Computed values

InGaZnO4 (amorphous, quench rate = 270 K/ps), O atom (bonded to 2 In and 1 Ga; 3.17 Å from the defect) at an O vacancy holding one H (charge +1; as H on metal; the missing O was bonded to 2 In and 2 Zn; nearest metals In at 1.9 Å, In at 2.4 Å, Zn at 2.8 Å, Zn at 2.8 Å and Zn at 3.0 Å) | LAK on r2SCAN geometries (remark: such values missed their lab check; a learned potential made the glass) | ¹⁷O quadrupole coupling C_Q (eQV_zz/h) 5.43 MHz